{"compound": "Zn₃MgSi₄N₈", "space_group": "R3̄m", "method": "GGA-PBEsol", "remark": "doubtful: it includes the strain energy of another functional's geometry", "alloy formation enthalpy from the R3̄m parent compounds ZnSiN₂ and MgSiN₂ [meV atom⁻¹]": -7.495}
{"compound": "MgZnSi2N4", "space_group": "P2/m", "method": "rev-vdW-DF2", "remark": "doubtful: it includes the strain energy of another functional's geometry", "alloy formation enthalpy from the R3̄m parent compounds ZnSiN₂ and MgSiN₂ [meV atom⁻¹]": -5.925}